DFT results

Formula; Space group; System; Functional; Remark; Result
MoO2I2 adsorbed on Al-precovered Mo(110) with 14.3 Al atoms per nm²; -; slab area 1.12 × 10⁻¹⁴ cm² per cell; r²SCAN+rVV10//rev-vdW-DF2; "the same calculation in rev-vdW-DF2 missed its lab check on clean surfaces; it may split as it lands"; "adsorption energy ΔE_ads (exothermic negative) -5.01 eV; shift in adsorption energy vs. the clean surface (positive if weaker) 1.99 eV"
the reaction CH3O* → HCHO* + H* on Si/Ti-terminated Ti5Si3(0001); -; -; r²SCAN+rVV10//rev-vdW-DF2; "the same calculation in rev-vdW-DF2 missed its lab check; run without spin, with rev-vdW-DF2's change with spin added; the program warned about an electronic state"; forward activation barrier from the adsorbed reactant 0.92 eV
wet-etch step in which H3PO4 and H3O⁺ in water jointly break the Si-O bond of the SiO2 cluster model Si(OSiH3)3-OSiH3; -; reactants plus 3 explicit H2O, preformed etchant complex conc. 1 M, associative mechanism, alt. to lowest path found; LC-ωPBE-D3(BJ)/SMD//B3LYP-D4; this method missed its lab check; maximum Gibbs energy rise from the reactants or any minimum to a later transition state at 25 °C 75.9 kJ mol⁻¹
Si0.5Ge0.5(100) surface with OH bound to the Si atom and H to the Ge atom of each dimer, on alternating sides of the row; -; I atom (bonded to Si of the surface) of reacted SiH2I2 (split into H2ISi (on Ge) and I (on Si)), adsorbed at an areal density of 0.82/nm²; HSE06 ΔSCF on r²SCAN+rVV10 geometries; "its lab check passed, but had no case like this; one random arrangement of the alloy; other products may be lower"; I 3d5/2 BE (vs. E_vac of the adsorbate-free surface, one-point calibration to experiment) 624.26 eV
Cl adsorbed as a single atom on NiSi(111) with Ni/Si termination and 7.8 Ni per nm² preadsorbed; -; slab area 1.16 × 10⁻¹⁴ cm² per cell; rev-vdW-DF2; -; "Bader net charge Q_ads -0.51 e; adsorption-induced work function change 0.29 eV; highest harmonic vibrational frequency of the adsorbate 264 1/cm"
NiAl; Pm-3m; randomly placed Ar atoms on Al sites, 2.8 per 100 lattice sites, or 6% of the Al sites; DFT (PBEsol); many defects may have changed form on relaxing; "d_min(Ar–Ar) 2.63 Å; closest Ar···Al contact 2.60 Å; closest Ar···Ni contact 2.27 Å; d_min(Al–Al) 2.66 Å; closest Al···Ni contact 2.23 Å; d_min(Ni–Ni) 2.46 Å"
one S atom on free-standing monolayer h-BN with a four-atom hole (one N and its three neighbours) whose 6 rim atoms are replaced by O; -; -; r²SCAN+rVV10; "r2SCAN+rVV10 missed the one such barrier measured; a lower path may be missing; the atom probably desorbs more easily than it passes"; ΔE‡ for passage through the sheet (from the landing site) 0.89 eV
amorphous Ga2O3 (a-Ga2O3); -; O atom (bonded to 3 Ga at 1.86 to 1.90 Å) (the 2nd highest in coupling of 4 such), melt-quench model no. 7, without defects; LAK on r²SCAN geometries; "such values missed their lab check; a learned potential made the glass"; C_Q(¹⁷O) 5.67 MHz
missing N atom near the interface of a SiO2 film on GaN(1-100); -; in the GaN, 0.5 Å away from interface 1; r2SCAN meta-GGA; "one site in one model; one charge is only metastable; includes a wider rearrangement of the stack; the carrier is trapped on other atoms nearby; the same calculation in HSE06 missed its lab check"; defect transition level (0/-1) above EV of GaN 2.40 eV
Mn solute at the Rh(111)∥BLG coincidence-lattice interface; -; most compressed Rh site substituted, 1 solute/0.81 nm², supercell of 13:16 surface cells, relative rotation 13.9°, strain in graphene -1.6% and -1.6%; r²SCAN+rVV10; "not checked against measurements; an idealized interface, with no sites tried inside the graphene"; segregation energy relative to a substitutional site in bulk Rh (negative = favorable segregation) -0.27 eV
hexagonal Pd2Si; P-62m; substitutional yttrium on the palladium site, most stable of the symmetry-inequivalent sites; r2SCAN meta-GGA; -; "q_Bader(Y) 1.74 e; Y magnetic moment 0 μ_B; Ω_rel 11.8 Å3; shortest yttrium-palladium distance 2.81 Å; shortest yttrium-silicon distance 2.92 Å"
bilayer of GaSe-type Ga2SSe (S-Ga-Ga-Se from the bottom) on SnS2 in AbC AccA stacking; -; stacking order: bottom → top, anions: uppercase, in-plane lattices: strained to match; DFT-LDA; not checked against measurements; "valence band edge Ev relative to the vacuum above the top surface -5.968 eV; energy of the conduction band bottom with the top-side vacuum level set to zero -5.111 eV"
monoclinic ZrO2; P21/c; substitutional silver on the zirconium site, charge -3, atom: Zr with 7 O at 1.93 to 2.33 Å, 3.9 Å from the defect; r²SCAN ΔSCF; such values missed their lab check, which had only other elements; "Zr 3d XPS chemical shift relative to the defect-free host -0.88 eV; initial-state contribution to the Zr 3d core-level shift relative to the perfect crystal -0.80 eV; ΔEB(Zr 3d) due to final-state effects (vs. the pristine host) -0.08 eV"
reaction of adsorbed IrH(CO)4 with adsorbed O to give adsorbed IrH(CO)3 and adsorbed CO2 on Ir(111) pre-covered with 7.4 O atoms per nm²; -; slab area 1.61 × 10⁻¹⁴ cm² per cell; r²SCAN+rVV10//rev-vdW-DF2; "the same calculation in rev-vdW-DF2 missed its lab check on clean surfaces' barriers; an adsorbed state may be short-lived; the barrier may be too low, as DFT didn't follow the whole path; DFT didn't follow the whole path; an earlier saddle may be higher"; E_act vs. separately adsorbed reactants 0.63 eV
InAlP2; P-4m2; Sr on In's site; r2SCAN meta-GGA; -; "N_unpaired (q = 0) 1; N_unpaired (q = -1) 0.0"
amorphous gallium-zinc oxide (5:1 Ga:Zn); -; O atom (bonded to 2 Ga and 1 Zn at 1.83 to 2.02 Å), melt-quench model no. 7, without defects; LAK on r²SCAN geometries; "such values missed their lab check; a learned potential made the glass"; C_Q(¹⁷O) 4.85 MHz
single nitrogen vacancy near the interface of fully strained Al0.5Ga0.5N on (0001)-oriented GaN; -; 1.6 Å into GaN from interface 1, Ga-polarity (0001) face of GaN touching Al0.5Ga0.5N, 4 bonds to Ga; HSE06 hybrid DFT; one site in one model; "total spin magnetic moment (q = 0) 1 μ_B; shortest Ga···Ga separation across the vacancy, charge state 0 2.93 Å; largest Hirshfeld atomic magnetic moment, on Ga, in charge state 0 0.16 μ_B"
(0001) surface of β-Si3N4 bearing 6.0 NH2 and 6.0 NH per square nanometer; -; band of the antisymmetric Si-N stretch of NH bonded to two Si (one mode per cell) at the reacting site before the step N-H* + Hf(NEtMe)4 → N-Hf(NEtMe)3* + HNEtMe, computational cell 1.5 nm² in area; rev-vdW-DF2; "not checked against measurements; less sure, as it couples to atoms that were held"; IR intensity per cell with the field normal to the surface 3.2 km/mol
monoclinic HfO2; P21/c; indium–titanium defect pair (In_Hf–Ti_Hf), lowest-energy configuration for each charge state; HSE06 hybrid DFT; "the pair may not be bound; not checked against measurements"; "Ω_rel for q = -2 with EF at the valence-band maximum 2.7 Å3; relaxation volume at charge -2, Fermi level at the bottom of the conduction band 2.6 Å3"
HfO2 layer on the (001) surface of silicon; -; "Si dangling bond (backed by three Si) with added OH (charge 0; 0.5 Å into the amorphous HfO2 from the interface; nearest its centre are O at 0.5 Å, H at 1.0 Å and Si at 1.3 Å) in a stack"; PBEsol on HSE06 geometries; "atoms' shifts narrowly missed their lab check; one small model of the interface"; "defect-induced O 1s core-level binding-energy shift without final-state effects, for an individual atom 3.2 Å from the defect centre -0.08 eV; defect-induced O 1s core-level binding-energy shift without final-state effects, for an individual atom 3.3 Å from the defect centre 0.02 eV; defect-induced O 1s core-level binding-energy shift without final-state effects, for an individual atom 3.4 Å from the defect centre 0.00 eV; average initial-state Hf 4f BE shift due to the defect for 2 atoms 3.9 Å from its center -0.02 eV; defect-induced O 1s core-level binding-energy shift without final-state effects, for an individual atom 4.0 Å from the defect centre 0.00 eV; average initial-state O 1s BE shift due to the defect for 2 atoms 4.1 Å from its center -0.01 eV"
dissociation of adsorbed HCl into adsorbed Cl and H on Si-terminated PtSi(011) (lattice axes ordered b < a < c) precovered with 10.1 F per nm²; -; slab area 1.58 × 10⁻¹⁴ cm² per cell; RPBE//rev-vdW-DF2; "the surface itself rearranges; the layer rearranges into a lower form than its reference; an adsorbed state may be short-lived; the layer has a lower arrangement that the search missed; the barrier may be far too high, as the path may not begin at the reactant's lowest pose; counts from the reactant's rearranged layer; the top may be too high, as its layer is in a higher form than the reactant's; may include a further rebuilding of the surface; the saddle is mainly another motion than the bond's breaking"; forward activation barrier from the adsorbed reactant 0.99 eV
cristobalite-like GeSe2; I-42d; substitutional tin on the selenium site; r²SCAN+rVV10 with HSE06 band edges; -; "E_ZPL (hole capture, initial charge -2) 1.65 eV; Franck–Condon relaxation energy on hole trapping by the -2 charge state 0.35 eV; mean phonon energy of the q → q + 1 hole-capture transition with q = -2 16 meV; Huang–Rhys factor (lower bound) for hole capture in the -2 charge state 22.1; classical hole capture barrier (q = -2) 1.21 eV; photoluminescence linewidth at 300 K for recombination of a valence-band hole with the defect in charge state -2 0.32 eV"
reaction Ti(CH3)2Cp2* → Ti(CH3)2(Cp)* + (Cp)* on N/Ti-terminated TiN(100); -; -; r²SCAN+rVV10//rev-vdW-DF2; this method puts whole depositions too far uphill; reaction energy for separately adsorbed reactants and products -1.35 eV
4H-SiC; P63mc; B on C's site next to Mg on Si's site, on the quasi-cubic site of C and the quasi-cubic site of Si, net spin 2 μB at charge +1 and 1 μB at charge 0, in a metastable form at charge 0; HSE06 hybrid DFT; "one charge is never the lowest (negative U); such values missed their lab check"; "Franck–Condon energy EFC in final charge state +1, from the ground-state geometry of initial charge state 0 0.37 eV; Huang–Rhys factor in charge state +1, starting from the geometry of charge state 0 6.7; ħω_eff, charge state q = +1, along the +1/0 configuration coordinate 48 meV; Franck–Condon energy EFC in final charge state 0, from the ground-state geometry of initial charge state +1 0.35 eV; Huang–Rhys factor in charge state 0, starting from the geometry of charge state +1 6.2; ħω_eff, charge state q = 0, along the +1/0 configuration coordinate 47 meV"
fluorinated (-111)-oriented slab of monoclinic HfO2 with 18.3 × 10¹⁴ fluorine atoms per cm²; -; "reaction Hf* + 4 F* + 3 Sn(acac)2(g) → Hf vacancy + HfF(acac)3(g) + 3 SnF(acac)(g) at a top Hf atom (originally bonded to 6 F; already out on the surface, 6.3 Å from its lattice site), on a reconstructed surface, cell area 1.31 nm²"; ωB97M-V//r²SCAN+rVV10; "r2SCAN+rVV10 missed its lab check on which materials etch; the surface has many rebuilt forms, and lower ones may exist; the surface is metastable, as it has a lower form"; overall reaction energy per removed atom 1.59 eV
α-Al2O3; R-3c; substitutional manganese on the aluminum site, charge 0, spin 2, about C1 symmetry, nucleus: O with 3 Al at 1.87 to 2.00 Å and 1 Mn at 1.88 Å, 1.88 Å from the atom with the most spin; HSE06 hybrid DFT; the sign means little, as η is near 1; "oxygen-17 quadrupole coupling constant (QCC) 2.89 MHz; quadrupole asymmetry parameter 0.99"
h-BN; P63/mmc; Si on B's site next to interstitial H, at the measured lattice, charge +1, spin 1/2, about Cs symmetry, nucleus: N with 1 H at 1.03 Å, 2 B at 1.52 Å and 1 Si at 1.80 Å, 1.8 Å from the atom with the most spin; HSE06 hybrid DFT; this charge is never the stable one; "¹⁴N HFC principal value Aii (lowest in magnitude) 33.9 MHz; intermediate-magnitude principal value of the ¹⁴N hyperfine tensor 34.1 MHz; principal ¹⁴N hyperfine coupling constant of largest magnitude 43.3 MHz; core contribution to A_iso(¹⁴N) -2.09 MHz"
amorphous In-Ga-Zn oxide (In:Ga:Zn = 5:1:3); -; "Zn atom (bonded to 4 O; 2.56 Å from the defect) at interstitial H (charge -1; as a hydroxyl; nearest metals Zn at 2.6 Å, Zn at 2.6 Å, In at 2.6 Å, In at 2.6 Å and Ga at 2.7 Å)"; r2SCAN meta-GGA; "not checked against measurements; a learned potential made the glass; metals trap two of the electrons, and in HSE06 such forms are almost never as stable as charge +1; includes a lasting rearrangement of the glass; without the cell's charged background, about 0.2 eV higher per unit of positive charge; with the core hole its sign may differ"; "Zn 1s binding energy shift without final-state effects, relative to the Zn average in the defect-free film 0.35 eV; Zn 1s binding energy shift without final-state effects, relative to the same atom in the absence of the defect 0.20 eV"
clean Si(100)-p(2×2) with buckled dimers; -; C atom (bonded to 2 H, N and C) of intact adsorbed EtNH2, adsorbed at an areal density of 0.85/nm²; PBEsol ΔSCF on r²SCAN+rVV10 geometries; -; C 1s BE (vs. E_vac of the adsorbate-free surface, one-point calibration to experiment) 291.58 eV
aqueous conversion of [TeF3(OH)] (seesaw, singlet) to [TeF3(OH)(H2O)2] (pentagonal pyramidal, singlet); -; stoichiometry completed with H₂O(l); ωB97M-V/SMD//B3LYP-D4 with no outer waters; not checked against measurements; standard Gibbs free energy change at 25 °C 23.7 kJ mol⁻¹
clean (101) face of TiO2 in the anatase structure; -; "F atom (bonded to C; one of 3 alike) of intact adsorbed CF3COOH, adsorbed at an areal density of 0.86/nm²"; HSE06 ΔSCF on r²SCAN+rVV10 geometries; not checked against measurements; F 1s binding energy shift relative to F bonded to C in gas-phase CF3COOH -0.85 eV
amorphous InGaZnO_x (In/Ga/Zn molar ratio 1/3/6); -; "O atom (bonded to 2 In and 2 Zn; 2.54 Å from the defect) at an O vacancy holding two H (charge +2; as one H on metal and a hydroxyl; the missing O was bonded to 3 In and 1 Zn; nearest metals In at 2.2 Å, In at 2.4 Å, Zn at 2.5 Å, In at 3.1 Å and In at 3.2 Å)"; r2SCAN meta-GGA; "not checked against measurements; a learned potential made the glass; without the cell's charged background, about 0.2 eV higher per unit of positive charge; with the core hole its sign may differ"; "O 1s binding energy shift without final-state effects, relative to the O average in the defect-free film 0.34 eV; O 1s binding energy shift without final-state effects, relative to the same atom in the absence of the defect -0.09 eV"